Computed values

crystal & space group & system & theory & remark & result \\
\hline
InCuAu$_2$ & P4/mmm, No. 123 & fixed Ni$_2$CuIn cell & PBEsol+SOC & - & density of states within about 0.2 eV of the Fermi energy 0.249 states/eV per atom \\
Ag3Cu3Sn2 & R3m & at 6 GPa & SCAN & - & density of states within about 0.2 eV of the Fermi energy 0.207 states/eV per atom \\
Pd$_5$Pt$_2$Fe$_2$Mn & P4mm, No. 99 & (001) in-plane biaxial strain of -2.4%, no out-of-plane cell relaxation & LDA & - & density of states within about 0.2 eV of the Fermi energy 1.066 states/eV per atom; spin polarisation near the Fermi level -16.96 %; max. atomic spin moment m$_s$ 3.583 μ_B \\
Pd$_2$FeSe$_2$ & Ibam, No. 72 & uniaxially strained by -2.4% along [010], zero transverse strain & HSE06 & - & density of states within about 0.2 eV of the Fermi energy 0.341 states/eV per atom; spin polarisation near the Fermi level 13.47 %; max. atomic spin moment m$_s$ 2.772 μ_B \\
Ba2IrO4 & I4/mmm & - & r2SCAN & doubtful: the cells may be in different spin or electronic states, so their differences needn't come from the stated change & density of states within about 0.2 eV of the Fermi energy 0.504 states/eV per atom; G$_H$ 55.19 GPa; Young's modulus (Voigt–Reuss–Hill average) 144.7 GPa; C$_{11}$ 226.6 GPa; C$_{12}$ 122.8 GPa \\
RuRbCsCl$_4$Br$_2$ & I$\bar{4}$m2, No. 119 & - & PBEsol & - & density of states within about 0.2 eV of the Fermi energy 0.681 states/eV per atom; spin polarisation near the Fermi level -99.93 %; G$_H$ 6.53 GPa; Young's modulus (Voigt–Reuss–Hill average) 16.73 GPa; C$_{11}$ 23.37 GPa; C$_{12}$ 6.67 GPa \\
NiIr$_5$ & P4/mmm, No. 123 & - & LDA & - & density of states within about 0.2 eV of the Fermi energy 1.072 states/eV per atom \\
ZrTiCN & R3m, No. 160 & uniaxial [1$\bar{1}$00] strain of -1.6% & v2-sregTM & - & density of states within about 0.2 eV of the Fermi energy 0.303 states/eV per atom; average Fermi velocity 6.586 10⁵ m/s \\
Ti5Mg2 & C2/m & +2.25% uniaxial strain along [010] & MS0 & - & density of states within about 0.2 eV of the Fermi energy 1.252 states/eV per atom \\
SnAg$_4$La$_5$ & P4/mmm, No. 123 & - & LDA (VWN) & - & density of states within about 0.2 eV of the Fermi energy 1.114 states/eV per atom \\
RuMo$_5$Ge$_2$ & P$\bar{4}$m2, No. 115 & - & r2SCAN+D3(BJ)-ATM & - & density of states within about 0.2 eV of the Fermi energy 0.652 states/eV per atom \\
Ga$_3$Cu$_4$MgCa$_2$ & P$\bar{4}$m2, No. 115 & - & HSE12+SOC & - & density of states within about 0.2 eV of the Fermi energy 0.324 states/eV per atom \\
In$_3$PdIrTi$_3$ & P$\bar{6}$, No. 174 & - & r2SCAN+rVV10 & - & density of states within about 0.2 eV of the Fermi energy 0.681 states/eV per atom \\
AlCd$_4$Hf$_5$ & P4/mmm, No. 123 & - & r2SCAN+SOC & - & density of states within about 0.2 eV of the Fermi energy 0.834 states/eV per atom \\
Hf3S5Te & P3m1 & - & BEEF-vdW & - & density of states within about 0.2 eV of the Fermi energy 0.214 states/eV per atom \\
RhGe & Pnma, No. 62 & - & r2SCAN & - & density of states within about 0.2 eV of the Fermi energy 0.455 states/eV per atom \\
RhRbCs$_2$O$_6$ & Fm$\bar{3}$m, No. 225 & (001) in-plane biaxial strain of +2% & r2SCAN & doubtful: the average over energy may be far from the value at the Fermi level itself, and can even change the other way & density of states within about 0.2 eV of the Fermi energy 1.332 states/eV per atom \\
V$_2$Ti$_2$C$_3$ & R3m, No. 160 & (0001) in-plane biaxial strain of +2%, no out-of-plane cell relaxation & MN15-L & - & density of states within about 0.2 eV of the Fermi energy 0.412 states/eV per atom \\
SnCuPtSc & F$\bar{4}$3m, No. 216 & fixed ScPtCuGa cell & HSE12s & - & density of states within about 0.2 eV of the Fermi energy 0.192 states/eV per atom; average Fermi velocity 5.575 10⁵ m/s \\
LiO & Fm$\bar{3}$m, No. 225 & - & rSCAN & - & density of states within about 0.2 eV of the Fermi energy 1.222 states/eV per atom; average Fermi velocity 2.556 10⁵ m/s \\
Hf$_4$B$_3$C & Pm$\bar{3}$m, No. 221 & - & LDA & - & density of states within about 0.2 eV of the Fermi energy 0.462 states/eV per atom \\
Cu$_4$Cd$_3$Rh & I4/mmm, No. 139 & fixed RhAu$_3$Cu$_4$ cell & PBEsol & - & density of states within about 0.2 eV of the Fermi energy 0.399 states/eV per atom \\
Pb2CdH6 & I4/mmm & - & HSE06 & - & density of states within about 0.2 eV of the Fermi energy 0.061 states/eV per atom \\
BiBaO$_3$ & Pm$\bar{3}$m, No. 221 & at 6 GPa & HSE06 & - & density of states within about 0.2 eV of the Fermi energy 0.117 states/eV per atom \\
Cu$_7$Ti$_2$ & Fmmm, No. 69 & - & PBEsol & - & density of states within about 0.2 eV of the Fermi energy 0.689 states/eV per atom \\
AlGaNSb & P3m1, No. 156 & - & LAK & - & density of states within about 0.2 eV of the Fermi energy 0.240 states/eV per atom; average Fermi velocity 5.741 10⁵ m/s \\
Pd$_3$Ni$_3$V$_2$ & Fmmm, No. 69 & fixed V$_2$Pd$_3$Au$_3$ cell & optB88-vdW & - & density of states within about 0.2 eV of the Fermi energy 1.573 states/eV per atom; spin polarisation near the Fermi level 89.15 %; max. atomic spin moment m$_s$ 1.643 μ_B \\
Ba2AuAg3Sn4 & P-4m2 & - & AM05 & - & density of states within about 0.2 eV of the Fermi energy 0.502 states/eV per atom \\
Sn$_3$AgAu$_4$Sr$_2$ & P$\bar{4}$m2, No. 115 & (001) in-plane biaxial strain of -1% & r2SCAN & - & density of states within about 0.2 eV of the Fermi energy 0.346 states/eV per atom; ΔE vs. the undeformed cell 1.128 meV per atom; ⟨σ$_∥$⟩ (tension positive) -0.714 GPa \\
Ru$_2$V$_2$Ti$_2$ZrHf & P$\bar{4}$m2, No. 115 & fixed HfZrTi$_2$Mn$_2$Ru$_2$ cell & r2SCAN & - & density of states within about 0.2 eV of the Fermi energy 0.698 states/eV per atom; spin polarisation near the Fermi level -60.65 %; max. atomic spin moment m$_s$ 2.187 μ_B \\
Pb$_2$GaAu$_2$ & Cmc2$_1$, No. 36 & uniaxially strained by -2.25% along [100], zero transverse strain & r2SCAN & - & density of states within about 0.2 eV of the Fermi energy 0.278 states/eV per atom; ΔE vs. the undeformed cell 3.846 meV per atom; σ (uniaxial, tension positive) -2.216 GPa \\
Y4Ir3Au & P4/mmm & +2% uniaxial strain along [100] & TM & doubtful & density of states within about 0.2 eV of the Fermi energy 0.472 states/eV per atom \\